When ScHfRuRh (P4mm) is calculated with r2SCAN, the Rh 4d PDOS per atom integrated over occupied states is 8.4 and the normalized first moment of the occupied Rh 4d projected density of states about EF is -3.18 eV.
We ran r2SCAN+rVV10 on simple cubic elemental bismuth and found that its Bi 6s PDOS per atom integrated over occupied states is 1.9, its occupied Bi 6s band centre relative to the VBM is -10.83 eV, its Bi 6p PDOS per atom integrated over occupied states is 3.1 and its occupied Bi 6p band centre relative to the VBM is -2.63 eV.
When Ba2Ni3Fe8Sb2O22 (C2/m, #12) is calculated with r2SCAN+U, the Ba 5p PDOS per atom integrated over occupied states is 5.9, the occupied Ba 5p band centre relative to the VBM is -11.47 eV, the Ni 3d PDOS per atom integrated over occupied states is 8.2, the occupied Ni 3d band centre relative to the VBM is -3.50 eV, the Fe 3d PDOS per atom integrated over occupied states is 5.7 and the occupied Fe 3d band centre relative to the VBM is -6.92 eV.
When Fe3Pd12Ga (P4/mmm, #123) is calculated with r2SCAN, the Fe 3d PDOS per atom integrated over occupied states is 6.3, the normalized first moment of the occupied Fe 3d projected density of states about EF is -4.07 eV, the Pd 4d PDOS per atom integrated over occupied states is 9.3, the normalized first moment of the occupied Pd 4d projected density of states about EF is -2.91 eV, the Ga 4s PDOS per atom integrated over occupied states is 1.2 and the normalized first moment of the occupied Ga 4s projected density of states about EF is -6.51 eV.
We ran r2SCAN on PrRhIn (P-62m, #189) and found that its In 5p PDOS per atom integrated over occupied states is 1.9 and its normalized first moment of the occupied In 5p projected density of states about EF is -2.35 eV.
We ran r2SCAN on NbMo2B4 (Immm) and found that its Nb 4d PDOS per atom integrated over occupied states is 4.1, its normalized first moment of the occupied Nb 4d projected density of states about EF is -4.54 eV, its Mo 4d PDOS per atom integrated over occupied states is 5.1, its normalized first moment of the occupied Mo 4d projected density of states about EF is -3.78 eV, its B 2p PDOS per atom integrated over occupied states is 2.4 and its normalized first moment of the occupied B 2p projected density of states about EF is -5.74 eV.
We ran r2SCAN on Ti3Pd2Zn2 (R-3m) and found that its Ti 3d PDOS per atom integrated over occupied states is 3.0, its normalized first moment of the occupied Ti 3d projected density of states about EF is -1.59 eV, its Pd 4d PDOS per atom integrated over occupied states is 9.3, its normalized first moment of the occupied Pd 4d projected density of states about EF is -3.75 eV, its Zn 3d PDOS per atom integrated over occupied states is 9.9 and its normalized first moment of the occupied Zn 3d projected density of states about EF is -7.36 eV.
We ran r2SCAN+rVV10 on bismuth monophosphide (BiP) (C2/m, #12) and found that its Bi 6s PDOS per atom integrated over occupied states is 1.9, its normalized first moment of the occupied Bi 6s projected density of states about EF is -10.81 eV, its Bi 6p PDOS per atom integrated over occupied states is 3.0, its normalized first moment of the occupied Bi 6p projected density of states about EF is -2.76 eV, its P 3p PDOS per atom integrated over occupied states is 3.4 and its normalized first moment of the occupied P 3p projected density of states about EF is -3.98 eV.